Simulation summary

r2SCAN+rVV10 run on BaSrLuBiO6 (Pc) finished: G-modulus = 71 GPa, modulus of elasticity = 182 GPa
DFT (r2SCAN) run on YRu2B2(111) surface (Fddd) finished: ΔE_ads of undissociated H2O at the r²SCAN level = -1.12 eV
r2SCAN+rVV10 run on Ti8Sn (I4/mmm) finished: G-modulus = 48 GPa, modulus of elasticity = 126 GPa
RPBE run on CoNi3Si4(10-2) surface (P2_1/m), treated as non-magnetic finished: surface energy per unit area = 1.8 J/m^2
r2SCAN+rVV10 run on Cs2Cd3Te4(001) surface (Ibam) (remark: may be polar) finished: surface energy per unit area = 0.7 J/m^2
r2SCAN+D4 run on LiPH2S2 (C2/m) finished: compression modulus = 13 GPa
r2SCAN, against HSE06's band edges run on Cu2Al2TeS3 (C2), interstitial H finished: donor depth below Ec = 1.45 eV, depth of the deepest CTL from the closest band edge = 1.19 eV, defect acceptor level above the valence band edge = 1.19 eV, E_f(H_i⁺, EF = E_VBM) = 0.81 eV
hybrid DFT (HSE06) run on Al2Mo3O12 (Pbcn) finished: magnetization M = 0.0 Bohr magnetons per atom
the study of adsorption in HSE06 (starting from r2SCAN+rVV10's structures) run on chalcopyrite zinc germanium phosphide(110) surface finished: HSE06 adsorption energy of H = -0.29 eV
r2SCAN+rVV10 run on CePt2In2 (P2_1/m) (remark: the magnetic order is undecided) finished: maximum on-site magnetic moment = 0.90 Bohr magnetons, saturation magnetization = 0.00 T, abs(P(EF)) = 0.00 %, lowest energy among non-FM spin configurations, referenced to FM = -4 meV per magnetic atom
the study of adsorption in HSE06 (starting from r2SCAN's structures) run on MoCl3 (P-31c), (0001) surface finished: energy of adsorption of CO from the Heyd–Scuseria–Ernzerhof (HSE06) functional = 0.00 eV
derived from HSE06, and from the study of doping limits (r2SCAN, against HSE06's band edges) run on ordered Sn0.75Ge0.25O2 (Immm) finished: separation of the n-type and p-type Fermi-level pinning energies = 4.22 eV
DFT (r2SCAN) run on cubic cadmium peroxide finished: calculated bandgap = 1.9 eV
DFT (r2SCAN) run on lithium cuprate (Immm) finished: particle elongation (Gibbs–Wulff construction) = 1.14, degree of flatness of the equilibrium particle shape = 1.39, relative area of the most exposed facet family in the Wulff construction = 52 %, Wulff-shape surface energy Σγ_hkl A_hkl/ΣA_hkl = 0.735 J/m^2, formation energy of a 5-nanometer particle = -1.491 eV/atom, sphericity of the Wulff shape = 0.83
r2SCAN+rVV10 run on CsTl2Bi2Br9 (P-3m1) finished: crystallographic density Dx = 5.44 g cm⁻³, decomposition energy (negative if stable) = 45 meV atom⁻¹, cohesive energy of the solid = 2.74 eV/atom
hybrid DFT (HSE06) run on CaYScO4 (Pnma) finished: volume per atom = 13 Å3/atom
DFT (r2SCAN) run on LaMgGe2 (I4_1/amd) finished: crystallographic density Dx = 5.59 g cm⁻³, decomposition energy (negative if stable) = 9 meV atom⁻¹, cohesive energy of the solid = 4.04 eV/atom, D(EF) = 0.23 per eV per atom
r2SCAN+U run on Ba2Nd2Fe4O11 (Cmmm) finished: ΔEf = -2.6 eV/atom
DFT (r2SCAN) run on AlSiP3 (Pnma) finished: ΔEf = -0.4 eV/atom
DFT (r2SCAN) run on wurtzite-derived zinc titanium nitride, temperature: 300, carriers: electrons, doping: 19 finished: AMSET-calculated n-type mobility at room temperature along the axis with the second-highest mobility = 83 cm²/Vs, relative contribution of polar optical phonons to electron scattering in the pure crystal at room temperature = 91 %, Fröhlich scattering rate for electrons in the pristine material at room temperature = 17.9 per ps, electron mobility at n = 10¹⁹ cm⁻³ and 300 K (AMSET) = 45 cm²/Vs, AMSET n-type conductivity at room temperature for n = 10¹⁹ cm⁻³ = 73 S/cm, peak n-type thermoelectric power factor S²σ at room temperature along the most favorable axis, from AMSET = 14.3 μW/(cm K²)
DFT (r2SCAN) run on Ca2(CN2)F2(01-11) surface (P-3m1) finished: surface energy per unit area = 0.5 J/m^2
hybrid DFT (HSE06) run on Ba24Sc23SbO60 (Pm) finished: calculated energy gap including spin-orbit interaction = 3.02 eV
DFT (r2SCAN) run on Sc(TeO3)F (P2_1/m) finished: G-modulus = 33 GPa, modulus of elasticity = 87 GPa
r2SCAN+D4 run on Nb2Te (P2_1/m) finished: volume per atom = 21 Å3/atom
r2SCANh run on Ti15RuS32 (R-3m) finished: calculated bandgap = 0.0 eV
DFT (r2SCAN) run on SnGe4O9 (C2) finished: crystallographic density Dx = 5.13 g cm⁻³, decomposition energy (negative if stable) = 73 meV atom⁻¹, cohesive energy of the solid = 4.86 eV/atom
DD-RSH-CAM, as a correction to r2SCAN run on AgMgInSe3(130) surface (C222_1) finished: DD-RSH-CAM ionization potential of the most stable surface = 6.67 eV, E_vac − E_CBM (DD-RSH-CAM) = 4.40 eV
r2SCAN+rVV10 run on NaCuIn2Te4(100) surface (I-4) finished: surface energy per unit area = 0.4 J/m^2
DFT (r2SCAN) run on Li2GeN2(112) surface (I-42d) (remark: may be polar) finished: surface energy per unit area = 1.6 J/m^2
derived from HSE06, and from the study of doping limits (r2SCAN+rVV10, against HSE06's band edges) run on Hg2ZnSe3 (Cc) finished: separation of the n-type and p-type Fermi-level pinning energies = 1.34 eV
hybrid DFT (HSE06) run on K2In2Te3 (C2/m) finished: calculated bandgap = 1.6 eV
DFT (r2SCAN) run on CoV2Se4 (C2/m) finished: ΔEf = -0.8 eV/atom